Compound	Space group	Case	Functional	Result
caesium chromate	Pnma, no. 62	(100) slab, Cs-terminated, with 2 O, O, Cr and O beneath	r2SCAN	outward displacement of the outermost Cs atoms relative to the slab centre 0.24 angstrom
Sb1 Sc2 Te1	P4/mmm, no. 123	(110) slab, Sb1 Sc2 Te1-terminated, with Sb1 Sc2 Te1 beneath	r2SCAN+rVV10	outward displacement of the outermost Sc atoms relative to the slab centre -0.18 angstrom; outward displacement of the outermost Sb atoms relative to the slab centre 0.18 angstrom; outward displacement of the outermost Te atoms relative to the slab centre 0.23 angstrom
HoCo2In	Pmma	(001) surface, ending in In over Ho	r2SCAN	outward displacement of the outermost In atoms relative to the slab centre -0.05 angstrom
Ag1 Ho1 Pb1	P6_3mc, no. 186	(10-10) slab, AgPb-terminated, with 2 Ho beneath	r2SCAN	outward displacement of the outermost Ag atoms relative to the slab centre -0.02 angstrom; outward displacement of the outermost Pb atoms relative to the slab centre 0.16 angstrom
Ba1 Cu1 La1 S3	Pnma, no. 62	(100) slab, S-terminated, with S (out of LaS), La (out of LaS) and Cu beneath	r2SCAN	outward displacement of the outermost S atoms relative to the slab centre 0.06 angstrom
C15b Laves phase CaMgNi4	-	(110) slab, terminated by a half-occupied layer of Ni, with CaMgNi2 beneath	r2SCAN	outward displacement of the outermost Ni atoms relative to the slab centre -0.22 angstrom
C15 HfW2	Fd-3m, no. 227	(110) slab, terminated by a half-occupied layer of W, with HfW beneath	r2SCAN	outward displacement of the outermost W atoms relative to the slab centre -0.22 angstrom
Pt2GaSn	P21/m	(001) surface, ending in Sn over 2 Pt	r2SCAN	outward displacement of the outermost Sn atoms relative to the slab centre -0.05 angstrom
Fe2P-type Pt2Ge	-	(10-10) slab, Pt-terminated, with Ge, Pt and Pt2Ge beneath	r2SCAN	outward displacement of the outermost Pt atoms relative to the slab centre -0.20 angstrom
MgCo2(PO4)2	P21/c	(011) surface, ending in O over Co, O, P and O	r2SCAN+U	outward displacement of the outermost O atoms relative to the slab centre -0.14 angstrom
Na1 O6 Sb1 Sr3	R-3c, no. 167	(11-20) slab, terminated by 2 Sr, with 2 O beneath	r2SCAN	outward displacement of the outermost Sr atoms relative to the slab centre -0.21 angstrom
Cd1 Cu2 S2 Se2 Si1	C2, no. 5	(100) slab, terminated by a half-occupied layer of Cu, with SeS beneath	r2SCAN	outward displacement of the outermost Cu atoms relative to the slab centre -1.10 angstrom
Cl1 H1 Mn1 O1	Pnma, no. 62	(100) slab, terminated by Cl (out of OHCl), with Mn, OH (out of OHCl), OHCl, Mn, Mn, OHCl and OHCl beneath	r2SCAN+U+rVV10	outward displacement of the outermost Cl atoms relative to the slab centre 0.25 angstrom
Cu1 Nd1 S3 Sr1	Pnma, no. 62	(100) slab, S-terminated, with Nd and S beneath	r2SCAN	outward displacement of the outermost S atoms relative to the slab centre -0.25 angstrom
Ag2 F6 La1	C2/m, no. 12	(20-1) slab, F-terminated, with Ag, F and F beneath	r2SCAN	outward displacement of the outermost F atoms relative to the slab centre -0.03 angstrom
CsCl-type lead(II) telluride	-	(211) slab, PbTe-terminated, with PbTe beneath	r2SCAN+rVV10	outward displacement of the outermost Te atoms relative to the slab centre -0.26 angstrom; outward displacement of the outermost Pb atoms relative to the slab centre 0.07 angstrom
gallium niobate	C2/m, no. 12	(001) slab, terminated by 2 O, with Ga beneath	r2SCAN	outward displacement of the outermost O atoms relative to the slab centre 0.02 angstrom
Ge1 Mg2 N4 Sn1	Pmn2_1, no. 31	(010) slab, Mg2N2-terminated, with SnGeN beneath	r2SCAN	outward displacement of the outermost N atoms relative to the slab centre -0.02 angstrom; outward displacement of the outermost Mg atoms relative to the slab centre -0.20 angstrom
MgHf5N6	C2/m	(131) surface, ending in MgHf5N6 over MgHf5N6	r2SCAN	outward displacement of the outermost Hf atoms relative to the slab centre -0.11 angstrom; outward displacement of the outermost N atoms relative to the slab centre 0.04 angstrom; outward displacement of the outermost Mg atoms relative to the slab centre 0.01 angstrom
N3 Sc1 Y2	Immm, no. 71	(010) slab, N3 Sc1 Y2-terminated, with N3 Sc1 Y2 beneath	r2SCAN	outward displacement of the outermost Sc atoms relative to the slab centre -0.17 angstrom; outward displacement of the outermost N atoms relative to the slab centre -0.10 angstrom; outward displacement of the outermost Y atoms relative to the slab centre -0.02 angstrom
VPS4	C2/m	(001) surface, ending in 2 S over S	r2SCAN+rVV10	outward displacement of the outermost S atoms relative to the slab centre 0.03 angstrom
M-YTaO4	C2/c	(110) surface, ending in YO over O	r2SCAN	outward displacement of the outermost O atoms relative to the slab centre 0.16 angstrom; outward displacement of the outermost Y atoms relative to the slab centre -0.30 angstrom
Co1 F6 Sn1	R-3, no. 148	(10-14) slab, terminated by a half-occupied layer of F, with a half-occupied layer of F and CoSnF2 beneath	r2SCAN+U	outward displacement of the outermost F atoms relative to the slab centre 0.03 angstrom
Er1 Rh2 Si2	I4/mmm, no. 139	(001) slab, terminated by a half-occupied layer of Er, with Si beneath	r2SCAN	outward displacement of the outermost Er atoms relative to the slab centre -0.41 angstrom